Simulation summary

When La2Pd6Sb (space group C2/m) is calculated with DFT-r2SCAN, the principal EFG component Vzz at the La site is 2.66 ×10²¹ V/m², the electric field gradient asymmetry η at the lanthanum nucleus is 0.39, the magnitude of the La quadrupole coupling constant is 13.2 MHz, the highest pure quadrupole resonance frequency of lanthanum is 2.80 MHz, the principal EFG component Vzz at the Sb site is 3.29 ×10²¹ V/m² and the electric field gradient asymmetry η at the antimony nucleus is 0.22.

When Mg3In5 (space group Cm) is calculated with DFT-r2SCAN, the 5s-projected electron count per In site in the occupied bands is 1.4, the occupied In 5s band centre relative to EF is -5.16 eV, the 5p-projected electron count per In site in the occupied bands is 2.4 and the occupied In 5p band centre relative to EF is -3.12 eV.

When LaMnGe2 (space group Cmcm) is calculated with DFT-r2SCAN, the maximum integrated spin magnetization within an atomic sphere is 3.71 μ_B.

We ran r²SCAN+U on Sr2CrO4 (space group P2_1/c) and found that its maximum integrated spin magnetization within an atomic sphere is 1.47 μ_B and its energy difference E_non-AM − EAM between the most stable non-altermagnetic and altermagnetic orders is -1.2 meV per magnetic atom.